Calculated properties

Formula; Symmetry; experiment; Theory; Band gap calculated with HISS [eV]; Computed excess of the smallest direct bandgap over the fundamental bandgap at the HISS level [eV]
gamma-CuI; F-43m; band gap = 3.1 eV (zincblende); HISS; 3.23; 0.00
AsTeCl; P-3m1; -; HISS; 2.18; 0.06
HgBrCl; Pnma; -; HISS; 4.22; 0.00
K4Co3FeO8; P4mm; -; HISS; 4.05; 0.02
KNaCaSn; F-43m; -; HISS; 1.23; 0.47
BaBiTeS2; Pm; -; HISS; 0.69; 0.17
CsHgCl3; I4/mcm; -; HISS; 1.78; 0.15
Ta2RhIrSn2; F-43m; -; HISS; 1.83; 0.00
Li7ONTe; Ima2; -; HISS; 4.25; 0.11
cubic Ca2Sn; Fm-3m; Ca2Sn (Pnma): band gap = 0.9 eV (298 K, from conductivity slope or optical absorption edge, not stated which); HISS; 1.19; 0.22